Simulation summary

transfer of the cyclo-CCHCHCHCHCH ligand from the Mo adatom of Mo(cyclo-CCHCHCHCHCH)* to the Mo(110) surface by r2SCAN+rVV10//rev-vdW-DF2 (remark: this method puts whole depositions too far uphill) -> ΔrE for separately adsorbed species 0.54 eV
splitting of chemisorbed Ru(CH₂) into a ruthenium adatom and adsorbed CH₂ on Ru(0001) by optB88-vdW//rev-vdW-DF2 (remark: this method puts whole depositions too far uphill) -> ΔrE for separately adsorbed species -0.14 eV